Simulation summary

crystal & space group & case & method & result \\
\hline
NbVO5 & Cm & - & DD-r2SCANH with spin-orbit coupling & calculated band gap E$_g$ 3.22 eV \\
NbNSe & #166 & - & r2SCAN+rVV10 & density ρ 6.21 g/cm³; energy above the lowest-energy combination of other phases -59 meV/atom; E$_{coh}$ 5.85 eV atom⁻¹ \\
MnFe$_3$PtB$_4$ & #105 & - & r2SCAN & E$_f$ -0.30 eV atom⁻¹ \\
RuWO$_6$ & #83 & - & r2SCAN+rVV10 & volume per atom 12.6 Å³/atom \\
ThFe2Ge2 & I4/mmm & double counting: fixed, bands: pbesol, kelvin: 600 & PBEsol+DMFT at 600 K with a fixed double counting, paramagnetic & calculated paramagnetic-phase band gap from dynamical mean-field theory 0.0 eV; effective mass enhancement from dynamical mean-field theory 1.94; Sommerfeld coefficient γ per formula unit from DMFT 28.8 mJ/(mol K²); largest long-time local moment (z component, paramagnetic DMFT) 0.94 μB; largest unscreened (instantaneous) local moment along one axis within DMFT 2.00 μB \\
Ru$_3$Bi$_5$ & #147 & - & r2SCAN+rVV10 & E$_f$ 0.06 eV atom⁻¹ \\
Al$_2$GeSiTe$_6$ & #9 & - & r2SCAN+rVV10 & total magnetic moment per atom 0.00 μB/atom \\
KTlBr$_4$ & #19 & - & r2SCAN & r2SCAN high-frequency relative permittivity 3.92 \\